Task: estimate the PBE result for a SiO2(100) slab [I41/amd] (t_film = 7.0 Å) (remark: doubtful: it includes the strain energy of another functional's geometry).
Answer: surface energy 1.04 J/m²
Experiment gives SiO2 (phase not stated) a mean surface energy of 0.307 J/m² (silica).